DFT results

At the r2SCAN + SOC level, conduction electrons in Cu$_{2}$Te$_{2}$Se$_{5}$ (No. 12) (remark: The undoped crystal's own electrons and holes change the coefficient by 10 μV/K or more up to 10²⁰ per cm³ at 300 K, up to 10²¹ at 600 K and up to 10²¹ at 900 K, and the second set's often at heavier doping and lower temperature too. Those values, of which some even have their sign reversed, hang on the overlap, and on giving electrons and holes the same relaxation time. r2SCAN can close a real gap) shows a Seebeck coefficient at 900 K and a carrier concentration of 1e+18 cm⁻³ of 12 uV/K, a Seebeck coefficient at 900 K and a carrier concentration of 1e+19 cm⁻³ of 11 uV/K, a Seebeck coefficient at 900 K and a carrier concentration of 1e+20 cm⁻³ of 5 uV/K and a Seebeck coefficient at 900 K and a carrier concentration of 1e+21 cm⁻³ of -42 uV/K. At the HSE06 + SOC level, hole-type charge carriers in YScO$_{3}$ (yttrium orthoscandate) (No. 185) shows a Seebeck coefficient at 900 K and a carrier concentration of 1e+18 cm⁻³ of 814 uV/K, a Seebeck coefficient at 900 K and a carrier concentration of 1e+19 cm⁻³ of 616 uV/K, a Seebeck coefficient at 900 K and a carrier concentration of 1e+20 cm⁻³ of 418 uV/K and a Seebeck coefficient at 900 K and a carrier concentration of 1e+21 cm⁻³ of 224 uV/K. At the r2SCAN + SOC level, electrons in SrHfO3 (R-3c) shows a Seebeck coefficient at 900 K and a carrier concentration of 1e+18 cm⁻³ of -676 uV/K, a Seebeck coefficient at 900 K and a carrier concentration of 1e+19 cm⁻³ of -479 uV/K, a Seebeck coefficient at 900 K and a carrier concentration of 1e+20 cm⁻³ of -288 uV/K and a Seebeck coefficient at 900 K and a carrier concentration of 1e+21 cm⁻³ of -133 uV/K. At the HSE06 + SOC level, conduction electrons in SrGe$_{6}$N$_{8}$ (No. 44) shows a Seebeck coefficient at 900 K and a carrier concentration of 1e+18 cm⁻³ of -698 uV/K, a Seebeck coefficient at 900 K and a carrier concentration of 1e+19 cm⁻³ of -500 uV/K, a Seebeck coefficient at 900 K and a carrier concentration of 1e+20 cm⁻³ of -305 uV/K and a Seebeck coefficient at 900 K and a carrier concentration of 1e+21 cm⁻³ of -129 uV/K. At the r2SCAN + SOC level, conduction electrons in Suzuki-type Li$_{6}$MgBr$_{8}$ shows a Seebeck coefficient at 900 K and a carrier concentration of 1e+18 cm⁻³ of -502 uV/K, a Seebeck coefficient at 900 K and a carrier concentration of 1e+19 cm⁻³ of -307 uV/K and a Seebeck coefficient at 900 K and a carrier concentration of 1e+20 cm⁻³ of -132 uV/K. According to r2SCAN + SOC, conduction electrons in α-cristobalite silicon(IV) oxide (No. 92) has a Seebeck coefficient at 900 K and a carrier concentration of 1e+18 cm⁻³ of -556 uV/K, a Seebeck coefficient at 900 K and a carrier concentration of 1e+19 cm⁻³ of -359 uV/K and a Seebeck coefficient at 900 K and a carrier concentration of 1e+20 cm⁻³ of -174 uV/K. According to r2SCAN + SOC, conduction electrons in Ba$_{3}$Sr$_{2}$Si$_{2}$N$_{6}$ (No. 15) has a Seebeck coefficient at 900 K and a carrier concentration of 1e+18 cm⁻³ of -559 uV/K, a Seebeck coefficient at 900 K and a carrier concentration of 1e+19 cm⁻³ of -362 uV/K, a Seebeck coefficient at 900 K and a carrier concentration of 1e+20 cm⁻³ of -177 uV/K and a Seebeck coefficient at 900 K and a carrier concentration of 1e+21 cm⁻³ of -66 uV/K. At the HSE06 + SOC level, electrons in KC3O4N3 (C2/m) shows a Seebeck coefficient at 900 K and a carrier concentration of 1e+18 cm⁻³ of -704 uV/K, a Seebeck coefficient at 900 K and a carrier concentration of 1e+19 cm⁻³ of -506 uV/K, a Seebeck coefficient at 900 K and a carrier concentration of 1e+20 cm⁻³ of -309 uV/K and a Seebeck coefficient at 900 K and a carrier concentration of 1e+21 cm⁻³ of -119 uV/K.